Calculated properties

cubic CsHgFeF<sub>6</sub> (F-43m) was studied in HSE06, where its decrease in HSE06 E<sub>g</sub> on switching to the FM configuration equals 0.27 eV and its HSE06 band gap in the ferromagnetic state equals 3.74 eV.
KNa2FeF6 (C2/m) was studied in HSE06, where its decrease in HSE06 E<sub>g</sub> on switching to the FM configuration equals 0.13 eV and its HSE06 band gap in the ferromagnetic state equals 3.87 eV.
alpha-PbCl2-type manganous fluoride was studied in HSE06, where its decrease in HSE06 E<sub>g</sub> on switching to the FM configuration equals 0.69 eV and its HSE06 band gap in the ferromagnetic state equals 4.80 eV.
Within HSE06, calcite-type vanadium(III) borate is found to have a decrease in HSE06 E<sub>g</sub> on switching to the FM configuration of 0.18 eV and a HSE06 band gap in the ferromagnetic state of 2.81 eV.
MgFeO2 (I41/a) was studied in HSE06, where its decrease in HSE06 E<sub>g</sub> on switching to the FM configuration equals 0.70 eV and its HSE06 band gap in the ferromagnetic state equals 2.30 eV.
Within HSE06, ZnAlCrO4 (Imma) is found to have a decrease in HSE06 E<sub>g</sub> on switching to the FM configuration of 0.44 eV and a HSE06 band gap in the ferromagnetic state of 4.61 eV.
Within HSE06, orthorhombic CrOF (Pmn2<sub>1</sub>) is found to have a decrease in HSE06 E<sub>g</sub> on switching to the FM configuration of 0.88 eV and a HSE06 band gap in the ferromagnetic state of 3.02 eV.
Within HSE06, tetragonal CsCrF<sub>4</sub> (P4/mmm) is found to have a decrease in HSE06 E<sub>g</sub> on switching to the FM configuration of 0.96 eV and a HSE06 band gap in the ferromagnetic state of 3.93 eV.
Within HSE06, orthorhombic HgAlCrS<sub>4</sub> (Imma) is found to have a decrease in HSE06 E<sub>g</sub> on switching to the FM configuration of 0.47 eV and a HSE06 band gap in the ferromagnetic state of 1.57 eV.
Within HSE06, monoclinic iron(IV) fluoride (FeF<sub>4</sub>) (P2<sub>1</sub>/c) is found to have a decrease in HSE06 E<sub>g</sub> on switching to the FM configuration of 1.25 eV and a HSE06 band gap in the ferromagnetic state of 1.94 eV.
Within HSE06, monoclinic FeGa<sub>3</sub>O<sub>6</sub> (Cm) is found to have a decrease in HSE06 E<sub>g</sub> on switching to the FM configuration of 0.55 eV and a HSE06 band gap in the ferromagnetic state of 3.34 eV.
orthorhombic Ra<sub>2</sub>MnO<sub>4</sub> (Fmm2) was studied in HSE06, where its decrease in HSE06 E<sub>g</sub> on switching to the FM configuration equals 0.28 eV and its HSE06 band gap in the ferromagnetic state equals 1.43 eV.